* H-terminated Si(001)-(2×1) under −3.0% in-plane strain, reaction Ge2H6(g) + H* → GeH3* + GeH4(g) (exchange with a surface group; the two bonds swap partners) at a surface Si atom, surface supercell of 2.22 nm²: ωB97M-V//r²SCAN+rVV10 with a CCSD(T) cluster correction (remark: not checked against measurements) pre-reaction adsorption energy, negative when bound -0.42 eV, overall reaction energy, from separated reactants to separated products -0.18 eV, reaction energy from separated reactants to adsorbed products, before desorption -0.40 eV, product desorption energy 0.22 eV
* (101) surface of α-cristobalite SiO2 with a single-silanol density of 4.9 nm⁻², etch step (*O)3SiCl + Cl2(g) → (*O)2SiCl2 + *OCl (Cl2 breaking the Si-O back bond), in-plane cell area of 1.63 nm²: r²SCAN+rVV10 (remark: not checked against measurements) initial-state adsorption energy E_ad (negative for binding) -0.39 eV, ΔE (separated reactants → product) 1.98 eV, energy of reaction from isolated reactants to product at the most favorable site sampled 1.89 eV